According to LAK on r2SCAN geometries, a Ga atom (bonded to 4 O at 1.82 to 1.84 Å) in amorphous InGaZnO4 of low density (4.75 g/cm³) (defect-free, quenched sample 3) (remark: such values missed their lab check; a learned potential made the glass) has a ⁷¹Ga QCC (C_Q) of -9.6 MHz.